DFT results

[r²SCAN] GaNi4As3 (No. 187): energy of formation = -0.31 eV/atom
[DFT-LDA] Nb2BP (No. 194): energy of formation = -0.91 eV/atom
[HSE] BaNi2Si (R-3m): energy of formation = -0.43 eV/atom
[r²SCAN] GaZnPt (No. 189): energy of formation = -0.51 eV/atom
[HSE] CrC4 (No. 128) (remark: doubtful): energy of formation = 0.96 eV/atom
[r2SCAN+rVV10] Cd2Nb (No. 191): energy of formation = 0.30 eV/atom
[r2SCAN-L] Hf2CuIn (P4/mmm): energy of formation = -0.11 eV/atom
[GGA-PBEsol] NaFePb2O6 (R3) (remark: doubtful): energy of formation = -1.18 eV/atom
[r²SCAN] InGaAl2Sb4 (I-4): energy of formation = -0.25 eV/atom
[SevenNet-l3i5 (machine-learned potential)] Nb8Al (Fmmm): energy of formation = -0.03 eV/atom
[RPA@r2SCAN] W2Co (Cmmm): energy of formation = 0.26 eV/atom
[DFT-LDA] WVSe3Te (No. 156): energy of formation = -0.54 eV/atom